Calculated properties

ωB97X-D3(BJ) run on TS of the silylation HfCl₄(g) + SiH₄(g) → Hf(SiH₃)Cl₃(g) + HCl(g), singlet reaction channel finished: distance between the H and Cl atoms of the bond being made = 1.38 Å, Mayer bond order (MBO) of the H–Cl bond being formed = 0.67
RPBE//rev-vdW-DF2 run on CHC(ads) layer on ScSi(010) (Sc/Si-term., c < a < b), slab cell with a surface area of 1.16 nm² (remark: not checked against measurements; the surface itself rearranges) finished: mean reaction energy per adsorbate for forming the adlayer from CH₄(g) and H₂(g), at 7.7 nm⁻² = 4.14 eV
HSE06-D3(BJ)//r2SCAN+rVV10 run on H/Ge(001)-(2×1), H-covered everywhere but the reaction site, reaction Ge2H6(g) → Ge2H5* + H* (dissociative adsorption) at the two atoms of one dimer (bare Ge and bare Ge), in-plane supercell area 2.56 nm² (remark: r2SCAN+rVV10 missed its lab check on barriers) finished: ΔE‡ (from the adsorbed state) = 0.63 eV, transition state energy with respect to the isolated reactants = -0.11 eV, activation energy of the reverse reaction = 2.09 eV, energetic span of the reaction path (largest rise from any state to a later one) = 0.63 eV
r2SCAN+rVV10 run on clean Si₀.₇₅Ge₀.₂₅(001)-(2×1) surface, reaction Si2H6(g) → Si2H5* + H* (dissociative adsorption) at the two atoms of one dimer (bare Si and bare Si), in-plane supercell area 2.41 nm² (remark: one random arrangement of the alloy) finished: change in activation energy on including ZPE, with the adsorbed state as the initial state = -0.02 eV, zero-point vibrational contribution to the energy of the activated complex, relative to the separated reactants = 0.00 eV, ZPE contribution to the adsorption energy of the precursor state before reaction = 0.02 eV, ZPE(product) − ZPE(separated reactants) = 0.04 eV
B3LYP-D4/C-PCM run on first intermediate in the aqueous cleavage of the Si-N bond of SiH-NH at a corner of the cage Si4(NH)6, whose other corners bear H (a cluster model of silicon nitride) by F⁻, 3 further explicit waters, etchant at 1 mol/L, associative path; at this point: adduct finished: interatomic distance r(Si-N) for the bond to the departing group = 1.789 Å, new-bond length d(Si–F) = 1.844 Å, angle between the newly formed bond and the leaving-group bond = 88 °
DFT (r2SCAN) run on amorphous InGaZnO4 of low density (5.24 g/cm³), O atom (neighbours Zn at 2.00 Å (which has 3 O), In at 2.19 Å (6 O), In at 2.30 Å (5 O), In at 2.41 Å (5 O); 2.95 Å from the defect) at an O vacancy (charge +1; the missing O was bonded to 1 In and 2 Zn; nearest metals Zn at 2.1 Å, Zn at 2.2 Å, In at 2.2 Å, Zn at 3.5 Å and In at 5.0 Å) (remark: not checked against measurements; a learned potential made the glass; this form is never the stable one in HSE06) finished: ¹⁷O a_iso = -119 MHz, oxygen-17 principal hyperfine parameter A of smallest magnitude = -106 MHz, ¹⁷O hyperfine principal value (intermediate in magnitude) = -107 MHz, largest-magnitude principal value of the ¹⁷O hyperfine tensor = -145 MHz
r2SCAN with semicore states run on amorphous oxide with a metal composition of In:Ga:Zn = 2:1:2, O atom (bonded to 2 In and 2 Ga at 1.96 to 2.34 Å), defect-free, melt-quenched sample 4 (remark: such values missed their lab check; a learned potential made the glass) finished: ¹⁷O quadrupolar coupling constant C_Q = 2.40 MHz
r2SCAN+rVV10 run on 4-cation-layer unsupported (101) slab of anatase TiO₂ (space group I41/amd), 1 adsorbed H₂O per face in a 2×1 cell (39 Å²) (remark: not checked against measurements; sensitive to the arrangement of H; the k-mesh can miss a band edge) finished: electron affinity (EA) based on the bulk conduction band edge, averaged over the top and bottom surfaces = 4.65 eV
r2SCAN+rVV10 run on clean Mo(110), C atom (bonded to 3 C and Ru; C-C 1.43 to 1.50 Å, C-Ru 2.16 Å) of intact adsorbed (2,4-dimethylpentadienyl)(ethylcyclopentadienyl)ruthenium, at a coverage of 0.89/nm² (remark: partly dissociated, with a bond stretched by over 18%) finished: z − z(top heavy atom of the adsorbate-free surface) = 3.8 Å
PBE0-D3(BJ)/SMD//B3LYP-D4 run on the aqueous cleavage of the Si-Si bond of Si(SiH3)2(OH)-SiH3 (a cluster model of silicon) by HF2⁻, 6 further explicit waters, etchant at 1 mol/L, an alternative to the lowest path found, associative path (remark: this method missed its lab check) finished: Gibbs free energy barrier at 25 °C (largest rise from the reactants or any preceding minimum) = 81.2 kJ mol⁻¹
optB88-vdW on rev-vdW-DF2 geometries run on pristine (101̄0) face of AlN, ordered monolayer of the thiol C18H38S (R-SH → RS* + H*, R = octadecyl, H* on a surface anion) (remark: this kind of calculation missed its lab check) finished: optimal packing density among 2.59, 3.24 and 4.32 (lowest energy per molecule) = 2.59 molecules/nm²
hybrid DFT (HSE06) run on monoclinic HfO2 (space group P21/c), S on O's site, on the O site with 3 Hf neighbours at a mean 2.08 Å, net spin 1 μB at charge +5 and 0 μB at charge +4 (remark: it has rearranged away from the named sites; one charge is never the lowest (negative U); the same atoms are lower as another defect; an unsure charge correction; such values missed their lab check) finished: reorganisation energy λ for q = +5, starting at the q = +4 equilibrium geometry = 1.18 eV, Huang–Rhys S of the final charge state +5 after a vertical transition at the geometry of charge state +4 = 30, ħΩ (charge +5, +5/+4 configuration coordinate) = 34 meV, reorganisation energy λ for q = +4, starting at the q = +5 equilibrium geometry = 1.36 eV, Huang–Rhys S of the final charge state +4 after a vertical transition at the geometry of charge state +5 = 49, ħΩ (charge +4, +5/+4 configuration coordinate) = 24 meV